Computed values

Compound & Case & Functional & Remark & Initial-state O 1s core-level binding energy shift relative to the O average in the defect-free film [eV] & Initial-state O 1s core-level binding energy shift relative to the same atom in the defect-free structure [eV] \\
\hline
amorphous InGaZnO4 of low density (4.75 g/cm³) & O atom (bonded to 1 Ga and 2 Zn; 3.85 Å from the defect) at an O vacancy (charge +2; the missing O was bonded to 2 In and 1 Ga; nearest metals Ga at 1.7 Å, In at 2.5 Å, In at 2.7 Å, Zn at 3.1 Å and In at 3.4 Å) & r2SCAN meta-GGA & not checked against measurements; a learned potential made the glass; without the cell's charged background, about 0.2 eV higher per unit of positive charge; with the core hole its sign may differ & 0.50 & 0.15 \\